DFT results

crystal  space group  functional  remark  result  expt.
CsTiF3  Cmcm  DFT (r2SCAN)  -  largest atomic moment 1.16 μB; magnetisation 0.00 T; lead of parallel spins over the best other order -180.7 meV per magnetic atom  -
monoclinic Y2TiN2  P21/m  DFT (r2SCAN)  -  largest atomic moment 0.54 μB; magnetisation 0.00 T; size of the spin polarisation at Fermi level 0.00 %; lead of parallel spins over the best other order -50 meV per magnetic atom  -
orthorhombic Fe2Co2B  Cmcm  DFT (r2SCAN)  -  largest atomic moment 2.98 μB; magnetisation 2.03 T; size of the spin polarisation at Fermi level 54 %; lead of parallel spins over the best other order 7 meV per magnetic atom  Fe2Co2B (amorphous): saturation magnetisation 1.499 T
Ti2Cr2GaC3  P63/mmc  DFT (r2SCAN)  the magnetic order is undecided  largest atomic moment 1.86 μB; magnetisation 0.53 T; size of the spin polarisation at Fermi level 36 %; lead of parallel spins over the best other order 1 meV per magnetic atom  -
tetragonal CrNb12O9  I4mm  r²SCANh  -  largest atomic moment 2.68 μB; magnetisation 0.00 T  -
cubic W7Mo8Co  Pm-3m  DFT (r2SCAN)  -  largest atomic moment 2.05 μB; magnetisation 0.00 T; size of the spin polarisation at Fermi level 0.00 %; lead of parallel spins over the best other order -37 meV per magnetic atom  -
hexagonal Ba2CrRuO6  P-6m2  DFT (r2SCAN)  -  largest atomic moment 2.08 μB; magnetisation 0.00 T  -
tetragonal Mg2ZrAu  P42/mmc  DFT (r2SCAN)  the magnetic order is undecided  largest atomic moment 0.05 μB; magnetisation 0.01 T; size of the spin polarisation at Fermi level 6 %; lead of parallel spins over the best other order 0.0 meV per magnetic atom  -